[DFT-r2SCAN] Hf5ScC6 (space group C2/m): Sc 3d electron count per atom (filled states) = 1.8, Hf 5d electron count per atom (filled states) = 2.8, C 2p electron count per atom (filled states) = 3.3, mean energy of the filled carbon 2p states measured from the Fermi level = -2.26 eV
[DFT-r2SCAN] RhSr2O3 (space group Immm): Rh 4d electron count per atom (filled states) = 7.6, occupied Rh 4d band centre relative to the VBM = -2.36 eV, O 2p electron count per atom (filled states) = 5.2, occupied O 2p band centre relative to the VBM = -3.62 eV